Q: What does r2SCAN+rVV10 give for F4 Pt1 (Fdd2, #43)?
A: The change of the mean refractive index with pressure is 16.28 10⁻³ per GPa, the largest stress-optic coefficient is 25.28 per TPa, the largest acousto-optic figure of merit for longitudinal sound is 30.84 10⁻¹⁵ s³/kg and the largest Brillouin figure n⁷p²/ρv is 420 10⁻⁹ m² s/kg.

Task: estimate the r2SCAN+rVV10 result for As1 Bi1 O3 (Cc, #9).
Answer: change of the mean refractive index with pressure 45.43 10⁻³ per GPa, largest stress-optic coefficient 32.87 per TPa, largest acousto-optic figure of merit for longitudinal sound 121.97 10⁻¹⁵ s³/kg and largest Brillouin figure n⁷p²/ρv 1025 10⁻⁹ m² s/kg

Task: estimate the r2SCAN+rVV10 result for Ag1 Cs1 F6 (R-3, #148).
Answer: change of the mean refractive index with pressure 46.59 10⁻³ per GPa, largest acousto-optic figure of merit for longitudinal sound 105.51 10⁻¹⁵ s³/kg and largest Brillouin figure n⁷p²/ρv 586 10⁻⁹ m² s/kg

Task: estimate the r2SCAN+rVV10 result for chervetite (Pb2V2O7).
Answer: change of the mean refractive index with pressure 16.75 10⁻³ per GPa, largest stress-optic coefficient 16.82 per TPa, largest acousto-optic figure of merit for longitudinal sound 22.7 10⁻¹⁵ s³/kg and largest Brillouin figure n⁷p²/ρv 459 10⁻⁹ m² s/kg

Task: estimate the r2SCAN+rVV10 result for Ba2 H1 N1 (R-3m, #166).
Answer: change of the mean refractive index with pressure 30.47 10⁻³ per GPa, largest stress-optic coefficient 69.08 per TPa, largest acousto-optic figure of merit for longitudinal sound 72.12 10⁻¹⁵ s³/kg and largest Brillouin figure n⁷p²/ρv 3686 10⁻⁹ m² s/kg

Task: estimate the r2SCAN+rVV10 result for Ca2 H3 I1 (P-3m1, #164).
Answer: change of the mean refractive index with pressure 13.88 10⁻³ per GPa, largest stress-optic coefficient 18.9 per TPa, largest acousto-optic figure of merit for longitudinal sound 10.78 10⁻¹⁵ s³/kg and largest Brillouin figure n⁷p²/ρv 465 10⁻⁹ m² s/kg

Task: estimate the r2SCAN+rVV10 result for Br6 Pb4 Se1 (Cm, #8).
Answer: change of the mean refractive index with pressure 52.42 10⁻³ per GPa, largest stress-optic coefficient 94.49 per TPa, largest acousto-optic figure of merit for longitudinal sound 290.81 10⁻¹⁵ s³/kg and largest Brillouin figure n⁷p²/ρv 1357 10⁻⁹ m² s/kg

Task: estimate the r2SCAN+rVV10 result for In1 Rb1 Te2 (I4/mcm, #140).
Answer: change of the mean refractive index with pressure 62.95 10⁻³ per GPa, largest stress-optic coefficient 56.43 per TPa, largest acousto-optic figure of merit for longitudinal sound 134.3 10⁻¹⁵ s³/kg and largest Brillouin figure n⁷p²/ρv 1717 10⁻⁹ m² s/kg

Q: What does r2SCAN+rVV10 give for Cl6 Se1 Tl2 (Fm-3m, #225)?
A: The change of the mean refractive index with pressure is 53.45 10⁻³ per GPa, the largest stress-optic coefficient is 33.23 per TPa, the largest acousto-optic figure of merit for longitudinal sound is 112.4 10⁻¹⁵ s³/kg and the largest Brillouin figure n⁷p²/ρv is 1021.3 10⁻⁹ m² s/kg.

Q: What does r2SCAN+rVV10 give for NaLi(N3)2 (C2/m)?
A: The change of the mean refractive index with pressure is 14.65 10⁻³ per GPa, the largest acousto-optic figure of merit for longitudinal sound is 15.17 10⁻¹⁵ s³/kg and the largest Brillouin figure n⁷p²/ρv is 1444.1 10⁻⁹ m² s/kg.

Task: estimate the r2SCAN result for Na2 Nb3 O9 Rb1 (P3c1, #158).
Answer: change of the mean refractive index with pressure 10.80 10⁻³ per GPa, largest acousto-optic figure of merit for longitudinal sound 33.13 10⁻¹⁵ s³/kg and largest Brillouin figure n⁷p²/ρv 1452.1 10⁻⁹ m² s/kg

Q: What does r2SCAN give for RbF3 (R-3m)?
A: The change of the mean refractive index with pressure is 22.58 10⁻³ per GPa, the largest stress-optic coefficient is 39.63 per TPa, the largest acousto-optic figure of merit for longitudinal sound is 52.76 10⁻¹⁵ s³/kg and the largest Brillouin figure n⁷p²/ρv is 541.5 10⁻⁹ m² s/kg.

Q: What does r2SCAN give for double perovskite Ba2MgMoO6?
A: The change of the mean refractive index with pressure is 2.30 10⁻³ per GPa, the largest stress-optic coefficient is 1.34 per TPa, the largest acousto-optic figure of merit for longitudinal sound is 0.49 10⁻¹⁵ s³/kg and the largest Brillouin figure n⁷p²/ρv is 28.7 10⁻⁹ m² s/kg.

Q: What does r2SCAN+rVV10 give for H1 Na1 Se1 (R3m, #160)?
A: The change of the mean refractive index with pressure is 24.66 10⁻³ per GPa, the largest acousto-optic figure of merit for longitudinal sound is 24.23 10⁻¹⁵ s³/kg and the largest Brillouin figure n⁷p²/ρv is 499.4 10⁻⁹ m² s/kg.

Task: estimate the r2SCAN+rVV10 result for Cs4Zr3Se14 (C2/c).
Answer: change of the mean refractive index with pressure 85.21 10⁻³ per GPa, largest stress-optic coefficient 58.6 per TPa, largest acousto-optic figure of merit for longitudinal sound 329.96 10⁻¹⁵ s³/kg and largest Brillouin figure n⁷p²/ρv 2219.3 10⁻⁹ m² s/kg

Task: estimate the r2SCAN+rVV10 result for Au1 Li1 Na2 Te2 (Ibam, #72).
Answer: change of the mean refractive index with pressure 28.72 10⁻³ per GPa, largest stress-optic coefficient 64.8 per TPa, largest acousto-optic figure of merit for longitudinal sound 86.38 10⁻¹⁵ s³/kg and largest Brillouin figure n⁷p²/ρv 1285.9 10⁻⁹ m² s/kg